r2SCAN+rVV10 predicts that C5H4O2N2 (P21/m) has an energy of formation of -0.3 eV per atom. DFT (r2SCAN) predicts that KPb2 (P63/mmc) has an energy of formation of -0.3 eV per atom.